Relaxed structures from a DFT study of Sn on Zn's site at the threading edge (a-type) dislocation in ZnO (P63mc)

They can include metastable forms and reference structures, such as a clean host or a free molecule. Learned potentials proposed many of the starting structures, and made any amorphous part.

The defect in the dipole's cell (O340SnZn339, charge +2), relaxed in r2SCAN:
680
Lattice="27.3351 0 0 1.646 28.0585 -0.0001 0 0 10.4225" pbc="T T T"
Zn 19.632 0.224 0.019
Zn 23.03 0.248 0.006
Zn 16.234 0.307 0.006
Zn 21.32 14.083 0.009
Zn 19.788 16.939 0.029
Zn 22.854 16.906 0.026
Zn 27.095 20.333 0.019
Zn 15.527 20.353 0.017
Sn 21.278 22.673 0.015
Zn 28.273 23.111 0.01
Zn 14.313 23.155 0.009
Zn 26.443 25.691 0.018
Zn 16.117 25.763 0.017
Zn 18.555 20.109 0.064
Zn 24.08 20.07 0.067
Zn 24.919 22.94 0.072
Zn 17.64 22.988 0.069
Zn 19.506 25.614 0.061
Zn 23.05 25.587 0.06
Zn 21.331 19.445 0.282
O 15.015 8.642 1.946
O 27.653 8.64 1.944
O 3.359 8.872 1.929
O 11.974 8.855 1.934
O 9.133 9.234 1.917
O 6.194 9.261 1.911
O 25.945 11.446 1.947
O 16.711 11.463 1.949
O 1.622 11.69 1.937
O 13.699 11.689 1.938
O 4.571 11.995 1.921
O 10.752 11.977 1.924
O 7.67 12.122 1.925
O 15.296 14.527 1.947
O 27.353 14.512 1.946
O 3.01 14.772 1.939
O 12.304 14.766 1.939
O 6.095 14.923 1.936
O 9.231 14.919 1.936
O 4.517 17.718 1.95
O 10.797 17.717 1.95
O 7.659 17.767 1.948
O 19.633 0.167 2.005
O 23.014 0.193 1.994
O 16.25 0.255 1.995
O 26.446 0.326 1.983
O 12.825 0.446 1.986
O 2.566 0.511 1.976
O 9.398 0.635 1.982
O 6 0.658 1.978
O 17.957 2.919 1.979
O 21.324 2.886 1.979
O 24.706 2.939 1.973
O 14.571 3.037 1.975
O 0.796 3.076 1.968
O 11.14 3.246 1.974
O 4.252 3.283 1.971
O 7.697 3.456 1.986
O 19.664 5.636 1.964
O 22.993 5.638 1.963
O 16.332 5.712 1.962
O 26.345 5.718 1.958
O 2.406 5.884 1.954
O 12.965 5.865 1.958
O 5.868 6.189 1.968
O 9.522 6.152 1.968
O 21.326 8.44 1.955
O 18.148 8.495 1.953
O 24.511 8.489 1.951
O 19.775 11.31 1.954
O 22.874 11.302 1.953
O 21.321 14.138 1.961
O 24.359 14.245 1.955
O 18.29 14.276 1.958
O 22.806 17.035 1.968
O 19.843 17.08 1.973
O 25.76 17.326 1.962
O 16.884 17.36 1.963
O 1.432 17.567 1.958
O 13.874 17.574 1.957
O 21.351 20.02 2.04
O 24.082 20.147 1.994
O 18.571 20.191 1.997
O 27.068 20.348 1.978
O 15.559 20.369 1.979
O 2.857 20.48 1.963
O 12.44 20.49 1.964
O 6.048 20.55 1.957
O 9.256 20.554 1.958
O 21.251 22.779 2.009
O 17.757 22.94 2.028
O 24.791 22.885 2.031
O 14.343 23.142 1.99
O 28.241 23.093 1.99
O 4.293 23.23 1.974
O 7.645 23.285 1.969
O 10.987 23.256 1.975
O 19.584 25.53 2.031
O 22.967 25.498 2.03
O 26.404 25.64 2.004
O 16.154 25.719 2.003
O 2.525 25.827 1.984
O 12.729 25.91 1.986
O 5.948 25.964 1.976
O 9.338 25.993 1.977
Zn 19.633 2.073 2.605
Zn 23.031 2.095 2.6
Zn 16.232 2.159 2.6
Zn 26.455 2.219 2.593
Zn 12.804 2.344 2.593
Zn 2.572 2.401 2.587
Zn 9.372 2.536 2.589
Zn 6.01 2.556 2.587
Zn 17.979 4.805 2.591
Zn 21.33 4.772 2.592
Zn 24.69 4.822 2.588
Zn 14.612 4.922 2.585
Zn 0.746 4.955 2.581
Zn 11.188 5.127 2.583
Zn 4.193 5.16 2.582
Zn 7.69 5.366 2.586
Zn 19.721 7.505 2.592
Zn 22.934 7.507 2.59
Zn 16.533 7.573 2.588
Zn 26.131 7.577 2.586
Zn 1.926 7.706 2.578
Zn 13.414 7.695 2.58
Zn 4.936 7.898 2.573
Zn 10.397 7.876 2.576
Zn 18.19 10.347 2.593
Zn 21.322 10.292 2.595
Zn 24.46 10.34 2.591
Zn 15.118 10.495 2.583
Zn 27.543 10.491 2.582
Zn 3.217 10.719 2.567
Zn 12.11 10.706 2.568
Zn 6.154 11.087 2.578
Zn 9.169 11.065 2.581
Zn 19.757 13.145 2.602
Zn 22.879 13.137 2.602
Zn 16.695 13.306 2.589
Zn 25.959 13.287 2.589
Zn 1.62 13.539 2.576
Zn 13.701 13.54 2.576
Zn 4.606 13.831 2.578
Zn 10.713 13.815 2.579
Zn 7.662 13.954 2.583
Zn 21.311 15.951 2.621
Zn 18.247 16.105 2.607
Zn 24.402 16.068 2.606
Zn 15.282 16.372 2.592
Zn 27.369 16.355 2.593
Zn 3.035 16.615 2.589
Zn 12.277 16.609 2.588
Zn 6.105 16.766 2.587
Zn 9.21 16.763 2.587
Zn 16.966 19.194 2.623
Zn 25.681 19.155 2.625
Zn 1.355 19.415 2.602
Zn 13.943 19.422 2.601
Zn 4.479 19.57 2.591
Zn 7.653 19.621 2.589
Zn 10.823 19.57 2.591
Zn 15.965 22.189 2.618
Zn 26.604 22.156 2.617
Zn 2.645 22.332 2.594
Zn 12.624 22.343 2.596
Zn 5.986 22.412 2.589
Zn 9.305 22.416 2.59
Zn 17.8 24.83 2.643
Zn 24.742 24.773 2.644
Zn 14.379 25.02 2.611
Zn 28.193 24.968 2.61
Zn 4.276 25.105 2.596
Zn 11.006 25.129 2.598
Zn 7.649 25.158 2.593
Zn 22.982 27.427 2.628
Zn 19.561 27.459 2.629
Zn 26.418 27.539 2.61
Zn 16.129 27.62 2.61
Zn 2.534 27.715 2.597
Zn 12.707 27.802 2.598
Zn 5.963 27.851 2.591
Zn 9.336 27.877 2.595
Zn 22.789 18.827 2.665
Zn 19.872 18.883 2.669
Zn 23.204 21.794 2.681
Zn 19.349 21.883 2.68
Zn 21.269 24.716 2.685
Zn 7.654 8.388 2.758
O 1.917 7.706 4.539
O 13.422 7.692 4.543
O 4.919 7.895 4.527
O 10.41 7.871 4.533
O 15.114 10.488 4.548
O 27.547 10.486 4.546
O 3.222 10.72 4.533
O 12.104 10.703 4.536
O 6.175 11.035 4.525
O 9.147 11.008 4.529
O 1.628 13.537 4.545
O 13.691 13.535 4.545
O 4.62 13.811 4.537
O 10.697 13.793 4.538
O 7.662 13.93 4.537
O 6.107 16.756 4.55
O 9.207 16.752 4.55
O 19.633 2.07 4.592
O 23.024 2.098 4.587
O 16.24 2.159 4.588
O 26.447 2.234 4.579
O 2.567 2.417 4.577
O 12.811 2.351 4.583
O 9.379 2.531 4.584
O 6.006 2.553 4.581
O 17.984 4.811 4.572
O 21.328 4.78 4.572
O 24.682 4.834 4.568
O 14.62 4.929 4.568
O 0.738 4.969 4.563
O 11.191 5.137 4.571
O 4.194 5.175 4.57
O 7.696 5.323 4.588
O 19.722 7.511 4.558
O 22.931 7.514 4.557
O 16.539 7.574 4.553
O 26.124 7.582 4.55
O 7.648 8.059 4.589
O 18.188 10.347 4.555
O 21.322 10.297 4.558
O 24.461 10.343 4.554
O 19.753 13.148 4.562
O 22.882 13.14 4.562
O 16.684 13.3 4.553
O 25.969 13.283 4.552
O 21.311 15.948 4.573
O 18.236 16.094 4.565
O 24.41 16.063 4.563
O 15.285 16.374 4.561
O 27.363 16.36 4.561
O 3.037 16.606 4.554
O 12.273 16.6 4.554
O 19.855 18.844 4.6
O 22.793 18.801 4.594
O 17.004 19.21 4.588
O 25.633 19.178 4.587
O 1.334 19.412 4.574
O 13.961 19.418 4.574
O 4.471 19.565 4.564
O 7.652 19.617 4.561
O 10.829 19.564 4.564
O 16 22.194 4.615
O 26.571 22.165 4.617
O 2.631 22.335 4.586
O 12.638 22.345 4.586
O 5.981 22.416 4.575
O 9.309 22.419 4.575
O 17.822 24.82 4.633
O 24.724 24.769 4.634
O 14.396 25.023 4.601
O 28.177 24.977 4.601
O 4.267 25.116 4.584
O 11.014 25.136 4.585
O 7.649 25.167 4.58
O 19.571 27.428 4.62
O 22.971 27.4 4.618
O 26.405 27.546 4.6
O 16.141 27.622 4.602
O 2.525 27.73 4.586
O 12.717 27.806 4.589
O 5.958 27.86 4.581
O 9.339 27.884 4.583
O 19.445 21.927 4.67
O 23.102 21.872 4.672
O 21.273 24.599 4.668
Zn 5.92 6.237 5.131
Zn 9.476 6.187 5.136
Zn 19.632 0.209 5.226
Zn 23.024 0.232 5.217
Zn 16.24 0.291 5.217
Zn 26.458 0.364 5.205
Zn 2.573 0.541 5.196
Zn 12.813 0.478 5.205
Zn 5.999 0.672 5.194
Zn 9.392 0.65 5.197
Zn 21.326 2.919 5.203
Zn 17.954 2.951 5.202
Zn 24.712 2.97 5.195
Zn 0.804 3.106 5.186
Zn 14.563 3.066 5.193
Zn 4.259 3.311 5.181
Zn 11.131 3.273 5.185
Zn 7.695 3.443 5.185
Zn 16.323 5.724 5.18
Zn 19.662 5.652 5.189
Zn 22.997 5.654 5.187
Zn 26.355 5.73 5.175
Zn 2.429 5.895 5.154
Zn 12.944 5.875 5.16
Zn 21.327 8.437 5.192
Zn 18.145 8.489 5.19
Zn 24.513 8.483 5.188
Zn 15.013 8.63 5.182
Zn 27.654 8.628 5.181
Zn 11.981 8.847 5.175
Zn 3.349 8.867 5.171
Zn 6.204 9.218 5.182
Zn 9.114 9.185 5.187
Zn 19.769 11.291 5.202
Zn 22.88 11.283 5.202
Zn 16.696 11.442 5.192
Zn 25.959 11.426 5.192
Zn 1.632 11.676 5.179
Zn 13.688 11.674 5.18
Zn 10.733 11.95 5.175
Zn 4.587 11.97 5.173
Zn 7.669 12.1 5.183
Zn 21.32 14.096 5.218
Zn 18.263 14.237 5.206
Zn 24.385 14.208 5.206
Zn 15.27 14.507 5.19
Zn 27.377 14.494 5.19
Zn 12.28 14.744 5.186
Zn 3.033 14.751 5.186
Zn 6.103 14.908 5.186
Zn 9.222 14.904 5.187
Zn 22.835 16.947 5.238
Zn 19.81 16.984 5.241
Zn 16.857 17.34 5.212
Zn 25.784 17.311 5.213
Zn 1.455 17.55 5.204
Zn 13.85 17.555 5.203
Zn 4.529 17.707 5.198
Zn 10.784 17.706 5.198
Zn 7.658 17.759 5.195
Zn 27.085 20.339 5.23
Zn 15.539 20.358 5.227
Zn 2.867 20.476 5.21
Zn 12.428 20.485 5.209
Zn 6.05 20.551 5.201
Zn 9.252 20.554 5.202
Zn 28.259 23.111 5.226
Zn 4.3 23.245 5.206
Zn 14.326 23.155 5.225
Zn 7.645 23.297 5.201
Zn 10.98 23.267 5.206
Zn 22.987 25.53 5.244
Zn 19.568 25.557 5.245
Zn 26.429 25.678 5.232
Zn 16.13 25.752 5.231
Zn 2.538 25.857 5.21
Zn 12.716 25.931 5.21
Zn 5.952 25.985 5.201
Zn 9.334 26.01 5.201
Zn 24.078 20.128 5.259
Zn 18.56 20.167 5.256
Zn 21.278 22.702 5.267
Zn 24.83 22.912 5.266
Zn 17.726 22.96 5.259
Zn 21.336 19.657 5.453
O 3.36 8.872 7.14
O 11.973 8.855 7.145
O 9.133 9.234 7.128
O 6.194 9.261 7.122
O 1.623 11.69 7.148
O 13.698 11.689 7.149
O 4.571 11.995 7.132
O 10.751 11.977 7.135
O 7.669 12.121 7.136
O 3.011 14.772 7.15
O 12.303 14.766 7.15
O 6.095 14.923 7.147
O 9.231 14.919 7.147
O 19.633 0.175 7.215
O 23.018 0.2 7.207
O 16.248 0.26 7.209
O 26.447 0.327 7.195
O 12.825 0.446 7.197
O 2.566 0.51 7.187
O 9.398 0.635 7.193
O 6 0.657 7.189
O 17.957 2.922 7.19
O 21.324 2.889 7.19
O 24.708 2.942 7.184
O 14.569 3.039 7.185
O 0.797 3.076 7.179
O 11.14 3.246 7.185
O 4.252 3.283 7.182
O 7.697 3.456 7.197
O 19.664 5.637 7.175
O 22.994 5.639 7.174
O 16.331 5.712 7.173
O 26.346 5.719 7.169
O 2.406 5.884 7.165
O 12.964 5.865 7.169
O 5.869 6.189 7.179
O 9.522 6.152 7.179
O 21.327 8.439 7.165
O 18.147 8.493 7.163
O 24.511 8.488 7.162
O 15.014 8.641 7.157
O 27.654 8.639 7.154
O 19.774 11.306 7.165
O 22.875 11.298 7.164
O 25.947 11.443 7.157
O 16.709 11.46 7.159
O 21.321 14.127 7.172
O 24.363 14.237 7.164
O 18.288 14.269 7.166
O 15.294 14.526 7.159
O 27.355 14.512 7.158
O 22.808 17.014 7.184
O 19.842 17.061 7.189
O 25.762 17.327 7.177
O 16.882 17.359 7.178
O 1.434 17.568 7.168
O 13.872 17.574 7.168
O 4.518 17.717 7.161
O 10.796 17.717 7.16
O 7.659 17.767 7.158
O 24.075 20.149 7.21
O 18.576 20.186 7.213
O 27.068 20.346 7.189
O 15.559 20.367 7.189
O 2.857 20.478 7.174
O 6.048 20.55 7.168
O 12.44 20.489 7.174
O 9.256 20.554 7.168
O 17.776 22.931 7.247
O 14.349 23.139 7.206
O 28.234 23.089 7.207
O 4.291 23.229 7.186
O 7.645 23.285 7.18
O 10.988 23.255 7.186
O 19.581 25.54 7.245
O 22.974 25.514 7.244
O 26.403 25.638 7.221
O 16.155 25.717 7.22
O 2.524 25.825 7.196
O 12.729 25.909 7.198
O 5.948 25.964 7.187
O 9.338 25.992 7.189
O 21.355 20.025 7.281
O 21.268 22.755 7.314
O 24.768 22.875 7.251
Zn 23.066 21.796 7.699
Zn 19.455 21.886 7.708
Zn 19.633 2.077 7.814
Zn 23.032 2.099 7.809
Zn 16.231 2.162 7.808
Zn 26.456 2.219 7.803
Zn 12.804 2.344 7.803
Zn 2.572 2.401 7.798
Zn 9.372 2.536 7.8
Zn 6.01 2.556 7.798
Zn 17.978 4.807 7.801
Zn 21.33 4.774 7.802
Zn 24.691 4.824 7.798
Zn 14.611 4.923 7.796
Zn 0.746 4.955 7.792
Zn 11.188 5.127 7.794
Zn 4.193 5.16 7.793
Zn 7.69 5.366 7.797
Zn 19.72 7.506 7.802
Zn 22.935 7.507 7.801
Zn 16.532 7.573 7.799
Zn 26.132 7.577 7.797
Zn 1.927 7.705 7.789
Zn 13.413 7.695 7.791
Zn 4.937 7.898 7.784
Zn 10.397 7.876 7.787
Zn 18.189 10.345 7.803
Zn 21.323 10.29 7.806
Zn 24.462 10.339 7.802
Zn 15.117 10.494 7.794
Zn 27.545 10.49 7.793
Zn 3.218 10.719 7.777
Zn 12.109 10.706 7.779
Zn 6.154 11.087 7.79
Zn 9.169 11.065 7.792
Zn 19.754 13.141 7.812
Zn 22.882 13.133 7.811
Zn 16.693 13.304 7.799
Zn 25.962 13.284 7.798
Zn 1.621 13.539 7.787
Zn 13.7 13.54 7.787
Zn 4.606 13.83 7.79
Zn 10.712 13.815 7.79
Zn 7.662 13.954 7.794
Zn 21.31 15.939 7.832
Zn 18.242 16.097 7.811
Zn 24.409 16.06 7.811
Zn 15.279 16.372 7.802
Zn 27.371 16.356 7.802
Zn 3.036 16.615 7.799
Zn 12.275 16.61 7.798
Zn 6.106 16.766 7.798
Zn 9.209 16.763 7.798
Zn 22.79 18.813 7.842
Zn 19.879 18.869 7.848
Zn 16.975 19.198 7.825
Zn 25.669 19.162 7.827
Zn 1.353 19.416 7.812
Zn 13.944 19.423 7.81
Zn 4.479 19.57 7.801
Zn 7.653 19.621 7.799
Zn 10.823 19.569 7.801
Zn 15.988 22.188 7.805
Zn 26.574 22.155 7.801
Zn 2.64 22.33 7.801
Zn 12.628 22.342 7.803
Zn 5.985 22.412 7.799
Zn 9.305 22.415 7.8
Zn 21.273 24.688 7.756
Zn 17.807 24.819 7.831
Zn 24.735 24.76 7.832
Zn 14.381 25.017 7.818
Zn 28.191 24.965 7.817
Zn 4.275 25.104 7.806
Zn 11.006 25.128 7.808
Zn 7.649 25.158 7.804
Zn 22.982 27.431 7.823
Zn 19.561 27.46 7.823
Zn 26.417 27.538 7.817
Zn 16.129 27.62 7.817
Zn 2.534 27.714 7.807
Zn 12.707 27.801 7.808
Zn 5.963 27.85 7.802
Zn 9.336 27.877 7.805
Zn 7.654 8.388 7.969
O 4.919 7.894 9.738
O 10.409 7.871 9.744
O 3.223 10.719 9.744
O 12.103 10.702 9.747
O 6.175 11.035 9.737
O 9.146 11.007 9.74
O 4.622 13.81 9.748
O 10.695 13.792 9.75
O 7.661 13.929 9.748
O 19.633 2.078 9.803
O 23.024 2.107 9.797
O 16.24 2.167 9.798
O 26.448 2.236 9.79
O 2.567 2.417 9.788
O 12.811 2.353 9.794
O 9.379 2.531 9.795
O 6.006 2.553 9.792
O 17.983 4.815 9.783
O 21.328 4.784 9.783
O 24.683 4.837 9.779
O 14.619 4.932 9.779
O 0.739 4.97 9.775
O 11.19 5.137 9.783
O 4.195 5.175 9.781
O 7.695 5.323 9.799
O 19.722 7.513 9.77
O 22.931 7.515 9.768
O 16.538 7.575 9.764
O 26.125 7.582 9.761
O 1.918 7.706 9.75
O 13.421 7.692 9.754
O 7.648 8.058 9.801
O 18.186 10.346 9.767
O 21.322 10.297 9.77
O 24.462 10.342 9.765
O 15.111 10.486 9.758
O 27.549 10.484 9.757
O 19.75 13.144 9.773
O 22.885 13.137 9.772
O 16.676 13.293 9.764
O 25.976 13.277 9.762
O 1.632 13.535 9.756
O 13.687 13.533 9.756
O 21.311 15.939 9.788
O 24.43 16.047 9.771
O 18.213 16.076 9.772
O 15.274 16.37 9.771
O 27.373 16.356 9.771
O 3.042 16.605 9.765
O 12.267 16.598 9.765
O 6.109 16.755 9.761
O 9.205 16.751 9.761
O 19.825 18.804 9.79
O 22.818 18.766 9.784
O 16.992 19.208 9.796
O 25.644 19.176 9.795
O 1.341 19.409 9.785
O 13.953 19.415 9.785
O 4.474 19.564 9.775
O 7.652 19.616 9.772
O 10.825 19.563 9.775
O 19.496 21.932 9.845
O 23.042 21.891 9.848
O 15.988 22.185 9.815
O 26.583 22.155 9.816
O 2.638 22.332 9.795
O 12.632 22.342 9.795
O 5.983 22.416 9.785
O 9.308 22.419 9.786
O 17.819 24.815 9.838
O 24.728 24.767 9.841
O 14.394 25.021 9.811
O 28.18 24.976 9.811
O 4.268 25.116 9.795
O 11.013 25.136 9.796
O 7.649 25.167 9.791
O 19.574 27.442 9.824
O 22.969 27.413 9.824
O 16.142 27.627 9.811
O 26.405 27.552 9.81
O 2.525 27.73 9.797
O 12.717 27.806 9.8
O 5.958 27.861 9.792
O 9.339 27.884 9.794
O 21.274 24.591 9.865
Zn 5.921 6.237 10.342
Zn 9.476 6.187 10.348
Zn 26.46 0.368 10.416
Zn 2.574 0.542 10.408
Zn 12.81 0.481 10.416
Zn 5.999 0.673 10.405
Zn 9.392 0.651 10.408
Zn 21.326 2.926 10.415
Zn 17.954 2.957 10.414
Zn 24.715 2.975 10.407
Zn 0.805 3.107 10.398
Zn 14.561 3.07 10.405
Zn 4.259 3.311 10.393
Zn 11.13 3.274 10.396
Zn 7.694 3.443 10.396
Zn 16.322 5.725 10.392
Zn 19.662 5.654 10.401
Zn 22.998 5.655 10.398
Zn 26.356 5.731 10.386
Zn 2.429 5.895 10.366
Zn 12.942 5.876 10.372
Zn 21.327 8.436 10.404
Zn 18.144 8.488 10.402
Zn 24.514 8.482 10.4
Zn 15.012 8.629 10.394
Zn 27.655 8.627 10.393
Zn 11.98 8.847 10.386
Zn 3.349 8.866 10.383
Zn 6.204 9.218 10.393
Zn 9.114 9.185 10.398
Zn 19.768 11.287 10.414
Zn 22.881 11.279 10.413
Zn 16.693 11.437 10.405
Zn 25.962 11.421 10.404
Zn 1.633 11.675 10.391
Zn 13.686 11.673 10.391
Zn 10.732 11.949 10.387
Zn 4.588 11.97 10.385
Zn 7.668 12.1 10.394
Zn 18.256 14.222 10.421
Zn 24.392 14.194 10.421
Zn 15.266 14.504 10.4
Zn 27.381 14.491 10.4
Zn 12.278 14.743 10.397
Zn 3.035 14.75 10.398
Zn 6.103 14.908 10.398
Zn 9.221 14.904 10.398
Zn 16.844 17.333 10.419
Zn 25.796 17.304 10.42
Zn 1.462 17.548 10.417
Zn 13.842 17.553 10.416
Zn 4.531 17.706 10.409
Zn 10.78 17.705 10.409
Zn 7.658 17.759 10.407
Zn 2.872 20.475 10.421
Zn 12.422 20.484 10.421
Zn 6.052 20.551 10.413
Zn 9.25 20.554 10.413
Zn 4.303 23.245 10.417
Zn 7.645 23.298 10.412
Zn 10.977 23.267 10.417
Zn 2.541 25.858 10.421
Zn 12.714 25.932 10.421
Zn 5.952 25.985 10.412
Zn 9.334 26.01 10.412
